Computed values

Compound & Space group & Method & Shortest Sc–Pd bond length [Å] & Shortest Sc–Zn bond length [Å] \\
\hline
Sc6Pd5Zn & Cmmm & r²SCAN & 2.83 & 2.87 \\